Calculated properties

Ca6Pt5 in Immm
functional: r2SCAN
lightness in the CIE L*a*b* color space: 84
a* (CIELAB colour): -1
CIELAB yellow-blue coordinate b*: 10
colour coordinate C* (CIELAB): 10

ZrTiFe4 in F-43m, #216
functional: r2SCAN
mean Zr Bader volume: 14.2 Å3
mean Ti Bader volume: 11.4 Å3
mean Fe Bader volume: 14.8 Å3

TaAu3 in P4/mmm, #123
functional: r2SCAN
reflectivity at 450 nm: 41 %
reflectivity at 550 nm: 57 %
reflectivity at 633 nm: 63 %
reflectivity at 650 nm: 64 %

ScMgPt2 in P4/mmm
functional: r2SCAN
remark: metallic, and in good metals electrons carry most of the heat
Pugh ratio (K/G): 2.88
speed of sound (longitudinal): 4.27 km/s
v_t: 2.08 km/s
mean acoustic wave velocity: 2.34 km/s
θ_D: 273 K
minimum lattice thermal conductivity: 0.72 W/m-K

Y2PdPtIn4 in Amm2, #38
functional: r2SCAN
stiffness matrix element C44: 33.2 GPa
stiffness matrix element C55: 54.2 GPa
stiffness matrix element C66: 77.3 GPa

Na2MnV2Se6 in C2/m
functional: r2SCAN
Mn NQCC (absolute value): 23.3 MHz
highest NQR transition frequency for Mn: 6.58 MHz
EFG V_zz (V): -0.67 ×10²¹ V/m²
vanadium electric field gradient (EFG) asymmetry parameter: 0.56
V NQCC (absolute value): 0.845 MHz
highest NQR transition frequency for V: 0.175 MHz

Y4ScZn5 in P4/mmm, #123
functional: r2SCAN
dip position in the reflection spectrum: 400 nm
R_min at the reflectivity dip: 46 %

In3AsTe3 in Cm, #8
functional: r²SCAN+rVV10
shear modulus of elasticity: 17.6 GPa
elastic modulus (E): 45.0 GPa
Poisson's ratio (μ): 0.28
ρ_calc: 5.68 g cm⁻³
bulk modulus of elasticity: 33.3 GPa
elastic anisotropy (universal index): 0.98

Ni3RhSe6 in R3
functional: r2SCAN
ΔH_f: -0.35 eV atom⁻¹

Y2ZrS5 in Pnma, #62
functional: r²SCAN shifted to the HSE06 gap
calculated E_onset − E_g: 0.49 eV
direct optical absorption onset E_onset at 10 μm⁻¹: 3.04 eV
direct optical absorption coefficient α at λ = 589 nm: 0.070 per μm
photovoltaic efficiency limit of a 0.5 μm film from direct optical transitions: 10.6 %

La7Nb3W4O30 in P-1, #2
functional: r2SCAN
electronic band gap at the r2SCAN level without SOC: 3.79 eV

Tl2Bi2SnO6 in P-3, #147
functional: HSE06
calculated electronic band gap: 2.27 eV

La2RhSi in P2_1/m, #11
functional: r2SCAN
absorptive part of the interband relative permittivity at 0.5 eV: 48
absorptive part of the interband relative permittivity at 0.75 eV: 33
absorptive part of the interband relative permittivity at 1 eV: 28
absorptive part of the interband relative permittivity at 1.25 eV: 23
absorptive part of the interband relative permittivity at 1.5 eV: 22
absorptive part of the interband relative permittivity at 2 eV: 16

S4N2 in P4_2nm, #102
functional: HSE06
calculated direct band gap: 2.28 eV
calculated E_gap with SO coupling: 2.12 eV

La2CoRuSi2 in P-4m2, #115
functional: r2SCAN
ΔH_f: -0.74 eV atom⁻¹

Zn2NCl in Pna2_1, #33
functional: r²SCAN shifted to the HSE06 gap
refractive index n (λ → ∞): 2.02
optical dielectric constant: 4.09
refractive index at 589 nm: 2.08
birefringence in the long-wavelength limit: 0.040
optical birefringence at 589 nm: 0.039
Abbe number V_d: 26

Bi4I in C2/m, #12
functional: r²SCAN+rVV10
shear modulus of elasticity: 11.5 GPa
elastic modulus (E): 30.6 GPa
Poisson's ratio (μ): 0.33
ρ_calc: 8.59 g cm⁻³
bulk modulus of elasticity: 29.2 GPa
elastic anisotropy (universal index): 0.87

Li3Mg2NpS6 in C2/m, #12
functional: r2SCAN
a-axis hole effective mass: 2.9 m_0
b-axis hole effective mass: 17 m_0
m_h* (⊥ ab plane): 25 m_0

Mg2NbB6 in P6/mmm
functional: r2SCAN
density of states at the Fermi energy: 0.16 per eV per atom

MgRh2PdB in P4/mmm, #123
functional: r2SCAN
cell volume per atom: 13.8 Å3/atom

Li4Ge9O20 in C2, #5
functional: r2SCAN
average electron effective mass: 0.41 m_0

KLiSeCl6 in P312, #149
functional: r²SCAN+rVV10
ΔE_hull: 51 meV per atom
cohesive energy: 2.71 eV atom⁻¹
ρ_calc: 2.34 g cm⁻³

YbAgGa2 in Pnma, #62
functional: r2SCAN
real part of the dielectric constant at a wavelength of 633 nm: 5.8
Im(ε) at 633 nm: 27

MnNi4Pt5 in Pmmm
functional: r2SCAN
magnetic moment: 0.07 μ_B/atom